Experimentally, InCuSe2 (I-42d) has a formation enthalpy of -200 kJ/mol. We ran rev-vdW-DF2 on rhombohedral InCuSe2 (#166) and found that its formation energy is -0.2 eV per atom.
When tetragonal CoNi5 (#123) is calculated with PBEsol, the elastic constant C13 is 181.8 GPa, the elastic constant C33 is 334.0 GPa, the elastic constant C44 is 156.0 GPa, the largest spin moment on one atom is 1.711 μB, the Poisson's ratio (Hill average) is 0.288 and the longitudinal speed of sound in a polycrystal is 6.429 km/s.
In experiments on Al3Zr (tetragonal, I4/mmm), the density is 4.1 g/cm³. We ran r2SCAN on tetragonal Al3Zr (#123) and found that its density is 4.024 g/cm³, its mean distance to the nearest neighbour is 2.889 Å, its lattice constant a is 2.889 Å, its lattice constant c is 8.510 Å and its mean distance from the Al site to its 12 nearest neighbours is 2.918 Å.
We ran PET-OMat-S (machine-learned potential) on rhombohedral MgHg4Se2Te3 (#160) and found that its bulk modulus is 36 GPa.
We ran PET-OMAD-S (machine-learned potential) on tetragonal Ga3BP4 (#115) and found that its formation energy is -0.3 eV per atom.
We ran PBEsol on TaRuPtCu (Pmmm) and found that its lowest optical phonon at the zone centre (negative if imaginary) is 104.5 cm⁻¹, its electron-phonon coupling constant λ is 0.110 and its electrons' mean free path at 300 K is 30.26 nm.
When orthorhombic TaCo3 (#69) is calculated with PBEsol+SOC, the net magnetic moment is 0.6 μB per atom.
When tetragonal Ba2PbSrO4 (#123) is calculated with r2SCAN+rVV10, the calculated band gap is 2.0 eV.
When tetragonal LiCu2SbS4 (#121) is calculated with SevenNet-0 (machine-learned potential), the shear modulus (Hill average) is 14.67 GPa, the Young's modulus (Hill average) is 39.99 GPa, the elastic constant C11 is 60.03 GPa, the elastic constant C12 is 41.35 GPa, the elastic constant C13 is 42.78 GPa and the elastic constant C33 is 63.40 GPa.
When tetragonal BaSr2Ca2Mg (#119) is calculated with MACE-MPA-0 (machine-learned potential), the transverse speed of sound in a polycrystal is 1.747 km/s and the elastic Debye temperature is 161.6 K.
When orthorhombic SrPd2Pt2Ag (#44) is calculated with PBEsol (remark: without LO-TO splitting), the highest zone-center phonon frequency is 257 cm⁻¹.
When monoclinic BaPtO3 (#12) is calculated with LDA (remark: doubtful: it includes the strain energy of another functional's geometry), the formation energy is -1.9 eV per atom.
When trigonal CGe4Si (#156) is calculated with r2SCAN, the density is 4.881 g/cm³, the mean distance to the nearest neighbour is 2.208 Å, the lattice constant a is 3.750 Å, the lattice constant c is 9.236 Å and the mean distance from the C site to its 4 nearest neighbours is 2.180 Å.
When tetragonal Ca4Pt2FeNiN2 (#139) is calculated with MACE-MPA-0 (machine-learned potential), the bulk modulus is 87 GPa.
When tetragonal LaEuPo2 (#123) (+1.5% [001]/[100] shear strain) is calculated with HSE06, the density of states within about 0.2 eV of the Fermi level is 0.336 states/eV per atom, the spin polarisation near the Fermi level is 3.01 %, the largest spin moment on one atom is 6.996 μB, the energy relative to the unstrained cell is 0.342 meV/atom and the shear stress is 0.196 GPa.
We ran HSE06+D3(BJ) on trigonal ReMo3S4Se2Te2 (#156) and found that its volume is 19 Å³ per atom.
When Rb2HgZnF6 (Fm-3m) is calculated with PBEsol (remark: doubtful), the hole mass (harmonic mean over directions) is 0.938 m_e.
When α-CF4 is calculated with HSE06+D3, the calculated smallest direct gap is 11.86 eV.
We ran r2SCAN-L on Ti2SiPTe2 (P-4m2) and found that its density of states within about 0.2 eV of the Fermi level is 0.328 states/eV per atom.
As measured, CrN (Fm-3m) has a density of 6.18 g/cm³ (X-ray). When CrN (P63mc) is calculated with PBEsol, the density is 6.958 g/cm³, the mean distance to the nearest neighbour is 1.963 Å, the lattice constant a is 5.354 Å, the lattice constant c is 5.077 Å and the mean distance from the Cr site to its 6 nearest neighbours is 2.002 Å.
When trigonal Li2TiF6 (#162) (+1.12% [0001]/[1-100] shear strain) is calculated with rev-vdW-DF2, the calculated smallest direct gap is 4.681 eV.
We ran PET-OMAD-S+D3(BJ) (machine-learned potential) on trigonal CsYCdI6 (#149) (remark: doubtful: it relaxed to a cell whose proportions differ from the given one's by over 8%) and found that its volume is 43 Å³ per atom.
We ran HSE06 on orthorhombic SnGe3Si6 (#44) and found that its calculated band gap is 0.6 eV.
We ran PBEsol on tetragonal Mg2SeTe (#115) and found that its volume is 30 Å³ per atom.
When tetragonal TaRu2Si (#123) (constrained to the WRu2Si lattice) is calculated with r2SCAN, the resistivity times mean free path, ρλ (in the basal plane) is 5.827 10⁻¹⁶ Ω m² and the resistivity times mean free path, ρλ (along c) is 14.20 10⁻¹⁶ Ω m².
We ran HSE06 on orthorhombic Y2NiCu (#38) and found that its density of states within about 0.2 eV of the Fermi level is 0.504 states/eV per atom and its mean Fermi velocity is 4.668 10⁵ m/s.
When AgCdAsS4 (I-4) is calculated with PBEsol, the bulk modulus is 35 GPa.
We ran rev-vdW-DF2 on tetragonal Cd4ZnS5 (#119) and found that its mean electron effective mass is 0.12 electron masses.
We ran WC on monoclinic La6SbPSe4 (#12) and found that its density of states within about 0.4 eV of the Fermi level is 0.512 states/eV per atom.
When orthorhombic Mn4ZnGa3Ge4 (#38) is calculated with MACE-MPA-0 (machine-learned potential), the formation energy is -0.1 eV per atom.
We ran HSE12s on monoclinic Lu2PdPtP2 (#8) and found that its volume is 18 Å³ per atom.
We ran r2SCAN on HfTa3C2N2 (P3m1) and found that its volume is 12 Å³ per atom.